crystal, space group, case, functional, remark, result
wurtzite beryllium monoxide, P6₃mc, "Fᵢ migration, path: the lowest for long-range travel, charge +1", r2SCAN, a rival form or path lies close; it may have changed its form; not checked against measurements, Em at -2% biaxial (001) in-plane strain 2.122 eV
clean InAs(110), -, "neutral Zn atom on In's site, 1.57 nm² cell", r2SCAN+rVV10, this method missed its lab check, "segregation energy, 6th atomic layer → first (top) atomic layer (negative = favourable) -0.06 eV; E(layer 2) − E(layer 6) 0.10 eV; energy change on moving the atom from the sixth layer to the third layer 0.00 eV; E_seg(6→4), negative = favourable -0.01 eV"
oxidative attack of H₂O₂ on the Si–Si bond of Si(OH)₃–SiH₂OH (a cluster representing silicon) in water, -, "3 additional explicit water molecules, 1 M etchant, stepwise oxidation", DLPNO-CCSD(T)/CBS//B3LYP-D4 plus ωB97M-V/SMD solvation, this method missed its lab check, "Gibbs energy change ΔG for forming the prereaction complex from the separated reactants at 25 °C 18.7 kJ mol⁻¹; free energy of activation from the separated reactants to the first transition state at 25 °C (Si–O bond formation with 2 hydrogen transfers) 87.0 kJ mol⁻¹; ΔG(INT1, adduct) at 25 °C relative to separated reactants 77.9 kJ mol⁻¹; Gibbs free energy change from the separated reactants to the second intermediate, an adduct, at 25 °C 57.1 kJ mol⁻¹; Gibbs energy of the third transition state relative to the separated reactants (Si-O forms, Si-Si breaks, O-O breaks and 2 H transfers, 25 °C) 90.0 kJ/mol; Gibbs energy ΔG of the post-reactive complex relative to the reactants at infinite separation (25 °C) -580.8 kJ mol⁻¹"
monoclinic ZrO2, P21/c, "Sc on Zr's site next to interstitial H, charge +1, spin 1/2, about C1 symmetry, nucleus: O with 2 Zr at 2.18 to 2.21 Å and 1 Sc at 2.27 Å, with the most spin", PBEsol on HSE06 geometries, "a lower, rearranged state exists", ¹⁷O isotropic hyperfine coupling constant -19.0 MHz; anisotropic ¹⁷O hyperfine coupling constant b (A∥ = a + 2b) -75.5 MHz; CQ(¹⁷O) -8.32 MHz; ∫(ρ↑ − ρ↓) dV over the atom's Voronoi cell 0.520 electrons
β-trisilicon tetranitride, -, "substitutional P on the Si site next to substitutional Ti on the Si site (PSi–TiSi), q = +1", r2SCAN, -, "N QTAIM charge (single atom, 3.3 Å from the defect centre, higher-valued of 2 site types there) -2.04 e; Si Bader charge averaged over 2 atoms located 3.3 Å from the center of the defect 3.08 e; Si Bader charge (one atom, 3.4 Å from the defect center) 3.09 e; N Bader charge (one atom, 3.5 Å from the defect center) -2.31 e; Si Bader charge (one atom, 4.0 Å from the defect center) 3.08 e; Si Bader charge (one atom, 4.4 Å from the defect center) 3.09 e"
"one V atom on a free-standing h-BN sheet, one layer thick, with a 21.8° grain boundary built from 5-7 dislocation cores with N-N bonds", -, -, HSE06+rVV10 on r2SCAN+rVV10 geometries, "not checked against measurements; a trap on the path costs more to leave; from below, a trap on the path costs more to leave", "penetration barrier from above, relative to the landing site 0.99 eV; penetration barrier from below, relative to the landing site 0.97 eV"
molybdenum, Im3̄m, "randomly placed Cr atoms on Mo sites, c = 25.0/100 per lattice site, FM starting guess, static ions, averaged over current directions, 1/ρ = 1/ρ_↑ + 1/ρ_↓", LDA + Kubo-Greenwood on PBEsol geometries, spin mixing could raise it; functionals differ widely on it; from only two cells, electrical resistivity in the T → 0 limit 3.5 μΩ·cm; residual electrical resistivity normalized by defect concentration 0.14 μΩ cm per % of sites
"loss of a C atom from CHCHC* to the Rh(100) surface, leaving C₂H₂* + C*", -, -, optB88-vdW//rev-vdW-DF2, the same calculation in rev-vdW-DF2 missed its lab check, energy barrier for the surface reaction from the adsorbed initial state 0.41 eV
fluorine substituting for oxygen in amorphous indium gallium zinc oxide (In:Ga:Zn = 1:3:2), -, -, HSE06, a learned potential made the glass; not checked against measurements, "standard deviation over sites of the Fermi level, counted upwards from the conduction band minimum, at which the ion takes two electrons and parts into a neutral O vacancy and a distant ion (charge +1) 0.19 eV"
clean Ir(111), -, "ordered monolayer of the thiol C6HF5S (R-SH → RS* + ½ H2, R = pentafluorophenyl), 3.93 molecules per square nanometre, with 2 in the computational cell", rev-vdW-DF2, not checked against measurements; a thicker slab probably binds a little more strongly, monolayer formation energy per molecule from the uncoated substrate and the vapor (negative values favorable) -1.71 eV; SAM formation energy per area vs the unfunctionalized surface and gas-phase precursor (favorable when negative) -6.7 eV/nm²
gaseous nPrNH2, -, name: propylamine, binary-encounter-Bethe (BEB) theory on G0W0 levels//ωB97X-D3(BJ), not checked against measurements, "kiz (Maxwellian, Te = 2 eV) 2.2e-16 m³/s; kiz (Maxwellian, Te = 3 eV) 1.9e-15 m³/s; kiz (Maxwellian, Te = 5 eV) 1.4e-14 m³/s; kiz (Maxwellian, Te = 10 eV) 7.6e-14 m³/s"
tantalum heminitride, P3̄1m, "Br trapped at a vacancy of N, symmetry-distinct N site of lowest energy, 6 Br–Ta and 3 Br–N contacts, vacancy creation included, Br via conversion of HBr to H₂, elemental N reservoir", RPBE on rescaled r2SCAN geometries, not checked against measurements, E_sol (no ZPE) 8.72 eV; ΔE_sol (with r2SCAN ZPE correction) 8.75 eV
MgZn7Se8, F-43m, "K on Zn's site, an ordered alloy, on the 4b site with 4 Se neighbours at a mean 2.47 Å, with the pure elements as reservoirs", HSE06, a lower state may be missing; not checked against measurements, defect formation enthalpy with the Fermi energy at midgap 1.53 eV; q minimizing the formation energy E_f(q) at EF = Eg/2 above the VBM -1 e; charge-state +1 formation energy (EF at the VB maximum) 2.03 eV; charge-state 0 formation energy (EF at the VB maximum) 2.27 eV; charge-state -1 formation energy (EF at the VB maximum) 2.78 eV
Ni₂Al₃, P3̄m1, "D5₁₃ structure, uniaxial tension along [101̄0], all other stress components relaxed", r2SCAN, -, "ε_trans (⊥ load, ⊥ [1̄21̄0]) at ε_axial = +1% -0.1 %; ε_trans (⊥ load, ⊥ [1̄21̄0]) at ε_axial = +2.5% -0.3 %; ε_trans (⊥ load, ⊥ [1̄21̄0]) at ε_axial = +5% -0.6 %; ε_trans (⊥ load, ⊥ [1̄21̄0]) at ε_axial = +7.5% -0.8 %; ε_trans (⊥ load, ⊥ [1̄21̄0]) at ε_axial = +10% -0.9 %; ε_trans (⊥ load, ⊥ [1̄21̄0]) at ε_axial = +12.5% -1.0 %"
Co substituting for Al at the Σ3 (112)[1-10] symmetric tilt grain boundary in CsCl-type IrAl, -, one solute atom per 0.88 nm², PBEsol, not checked against measurements, "E_seg at the most stable segregation site, relative to a substitutional site in bulk IrAl (negative if bound) -0.17 eV"
a-InGaZnO (In:Ga:Zn = 2:1:3), -, "O atom (bonded to 3 In and 1 Zn at 2.07 to 2.36 Å), non-defective cell, melt-quench realization 3", r2SCAN with semicore states, such values missed their lab check; a learned potential made the glass, C_Q(¹⁷O) 2.65 MHz